Calculated properties

formula & case & functional & remark & min(a$_{pc}$, b$_{pc}$, c$_{pc}$) [Å] & intermediate pseudocubic lattice parameter [Å] & maximum pseudocubic lattice parameter [Å] \\
\hline
tetragonal (P42/nmc) HfO2 with Al on 12.5% of the cation sites and compensating vacancies on 3.12% of the O sites & clamped to the polar phase's (111) plane at -2% biaxial strain, in its own lowest orientation, one quasi-random Hf28Al4O62 cell & GGA-PBEsol & not checked against measurements; the tetragonal cell is distorted, and is tetragonal only on average & 5.012 & 5.049 & 5.131 \\
polar orthorhombic (Pca21) HfO2 with Ca on 3.12% of the cation sites and compensating vacancies on 1.56% of the O sites & clamped to the polar phase's (111) plane at +3% biaxial strain, in its own lowest orientation, one quasi-random Hf31CaO63 cell & r2SCAN+rVV10 & not checked against measurements & 5.086 & 5.108 & 5.303 \\
monoclinic P21/c HfO$_{2}$ with 6.25% cation-site Sc doping and 1.56% of O sites vacant for charge compensation & in-plane cell vectors of the polar phase's (111) plane scaled by -1% biaxial strain, own orientation of lowest energy, one special quasi-random Hf$_{30}$Sc$_{2}$O$_{63}$ cell & GGA-PBEsol & not checked against measurements; the monoclinic phase is strongly distorted & 5.038 & 5.147 & 5.347 \\
tetragonal (P42/nmc) ZrO2 with Sr on 3.12% of the cation sites and compensating vacancies on 1.56% of the O sites & clamped to the polar phase's (111) plane at +3% biaxial strain, in its own lowest orientation, one quasi-random Zr31SrO63 cell & GGA-PBEsol & not checked against measurements; the tetragonal cell is distorted, and is tetragonal only on average & 5.148 & 5.170 & 5.230 \\
monoclinic Hf$_{0.5}$Zr$_{0.5}$O$_{2}$ (P21/c) alloyed with Ge at 18.8% of the metal sites & stress-free, Hf$_{13}$Zr$_{13}$Ge$_{6}$O$_{64}$ SQS supercell, one configuration & r²SCAN & not checked against measurements; the monoclinic phase is strongly distorted & 5.072 & 5.077 & 5.374 \\
tetragonal (P42/nmc) HfO2 with Ti on 6.25% of the cation sites & clamped to the polar phase's (001) plane at -3% biaxial strain, in its own lowest orientation, one quasi-random Hf30Ti2O64 cell & r²SCAN & not checked against measurements; the tetragonal cell is distorted, and is tetragonal only on average & 4.861 & 5.085 & 5.303 \\
monoclinic Hf$_{0.5}$Zr$_{0.5}$O$_{2}$ (P21/c) alloyed with Ti at 6.25% of the metal sites & in-plane cell vectors of the polar phase's (111) plane scaled by +1% biaxial strain, own orientation of lowest energy, one special quasi-random Hf$_{15}$Zr$_{15}$Ti$_{2}$O$_{64}$ cell & r²SCAN & not checked against measurements & 4.928 & 5.098 & 5.291 \\
monoclinic P21/c Hf$_{0.5}$Zr$_{0.5}$O$_{2}$ with 6.25% cation-site Y doping and 1.56% of O sites vacant for charge compensation & in-plane cell vectors of the polar phase's (111) plane scaled by +2% biaxial strain, own orientation of lowest energy, one special quasi-random Hf$_{15}$Zr$_{15}$Y$_{2}$O$_{63}$ cell & r²SCAN & not checked against measurements & 4.998 & 5.157 & 5.336 \\